## Ge2VO6 (space group C2/c)
r2SCAN+U results
heat of formation: -2.01 eV/atom

## CaV2O5 (space group Pmmn)
r2SCAN+U+rVV10 results
heat of formation: -2.80 eV/atom

## La3Zn2Ge2 (space group Immm)
r2SCAN results
heat of formation: -0.76 eV/atom

## Li2BeSiS4 (space group I-4)
r2SCAN results
heat of formation: -1.22 eV/atom

## Nb5Se8 (space group C2/m)
r2SCAN+rVV10 results
heat of formation: -1.02 eV/atom

## In2Sn3S7 (space group P21/m)
HSE06 results
heat of formation: -0.49 eV/atom

## RhZn7 (space group Fm-3m)
r2SCAN results
heat of formation: -0.18 eV/atom

## D03 FeCo3
r2SCAN results
heat of formation: -0.08 eV/atom

## LaMgGa (space group P-62m)
r2SCAN+rVV10 results
heat of formation: -0.54 eV/atom

## InSiS3 (space group I4/m)
r2SCAN+rVV10 results
heat of formation: -0.65 eV/atom

## Fe6CoGe (space group R-3m)
r2SCAN results
heat of formation: -0.08 eV/atom

## GdCo4Sn6 (space group I-42m)
r2SCAN results
heat of formation: -0.12 eV/atom